Simulation summary

r2SCAN ΔSCF on r2SCAN+rVV10 geometries predicts that a surface O atom (bonded to Si, and to O of the adsorbate; 0.5 Å below the adsorbate-free surface's top heavy atom) beside adsorbed atomic O on dried amorphous SiO2, with strained, exposed Si and 1.4 free OH per nm² (coverage 0.69 per nm²) (remark: its lab check passed, but had no case like this; one small patch, and a learned potential made the glass; the surface is metastable, as it has a lower form; a bond of the surface opens) has an O 1s initial-state shift vs. the substrate line of 1.59 eV.